{"formula": "Sc3As2Se", "sg": "No. 194", "xc": "PET-OMat-S (machine-learned potential)", "remark": "without LO-TO splitting", "top zone-centre optical mode [cm⁻¹]": 274}